First-principles data

We ran LAK on orthorhombic Sc3RhGaAl2Sn2 [Amm2] (remark: doubtful: it includes the strain energy of another functional's geometry) and found that its enthalpy of formation is -0.6 eV atom⁻¹. We ran DFT-HSE06 on NiTa2O6 [P42/mnm] and found that its enthalpy of formation is -2.6 eV atom⁻¹.